tetragonal BiCeTe (P4/nmm) by r2SCAN+SOC (remark: doubtful: the cells may be in different spin or electronic states, so their differences needn't come from the stated change) -> net spin moment 0.28 μ_B/atom
monoclinic NbTiVS6 (Cm), -2.25% uniaxial strain along [010] by TM -> net spin moment 0.21 μ_B/atom
cubic In3Pu (Pm-3m) by hybrid DFT (HSE06) (remark: not the ground state) -> net spin moment 1.40 μ_B/atom
BaTaCoO6 (P312), spins parallel by N12 -> net spin moment 0.22 μ_B/atom
cubic RhRuMnGe (F-43m) by DFT (r2SCAN) -> net spin moment 1.02 μ_B/atom
NbCoSe2 (P-4m2), +1.2% biaxial strain in the (001) plane by rVV10 -> net spin moment 0.10 μ_B/atom
cubic Tl3Pu (Pm-3m), +4.5% biaxial strain in the (111) plane by TM -> net spin moment 0.00 μ_B/atom
trigonal CuSrTeO6 (P312) by PBEsol+SOC -> net spin moment 0.11 μ_B/atom
tetragonal Zn2Fe5Cr (I4/mmm) by rVV10 (remark: doubtful) -> net spin moment 0.65 μ_B/atom
tetragonal CuEuSF (P4/nmm), +2% uniaxial strain along [001], other dimensions held by DFT (r2SCAN) -> net spin moment 1.75 μ_B/atom
cubic CoTi (Pm-3m), -1% biaxial strain in the (110) plane by rev-vdW-DF2 -> net spin moment 0.31 μ_B/atom
L12 Co3Ti (Pm-3m), -3% biaxial strain in the (110) plane by LDA+SOC -> net spin moment 0.03 μ_B/atom
Cr4WC4N (R-3m) by rSCAN -> net spin moment 0.90 μ_B/atom
monoclinic PtNi (P2/m), +2% uniaxial strain along [001] by DFT-PBEsol -> net spin moment 0.50 μ_B/atom; vs measured: unstrained PtNi (disordered, Fm-3m): saturation moment per atom 0.25 μB (disordered, vibrating sample magnetometer)
triclinic C30H15IN9 (P1), at 3 GPa by r2SCAN+D3(BJ) (remark: doubtful: the cell isn't fully relaxed) -> net spin moment 0.02 μ_B/atom
Pu2O2Se (P-3m1) by HSE12s -> net spin moment 2.00 μ_B/atom